[r2SCAN meta-GGA] Ta at the Σ3 (111)[1-10] symmetric tilt grain boundary in bcc W, substituting for W, 1.44 solute atoms per nm²: minimum Ta-W distance = 2.89 Å, Ta solute Bader net charge = 1.00 e, change in grain boundary normal expansion with respect to the clean boundary = 0.04 Å